DFT results

Compound & Symmetry & System & Theory & Remark & Ca–O nearest-neighbour bond length for charge +2 [Å] & off-center displacement of Ca (charge state +2) [Å] & Ca–O nearest-neighbour bond length for charge +1 [Å] & off-center displacement of Ca (charge state +1) [Å] & Ca–O nearest-neighbour bond length for charge 0 [Å] & off-center displacement of Ca (charge state 0) [Å] \\
\hline
HfZrO4 & P-1 & Ca on Hf's site, an ordered alloy & DFT-HSE06 & this charge state isn't settled & 2.17 & 0.14 & 2.21 & 0.28 & 2.21 & 0.16 \\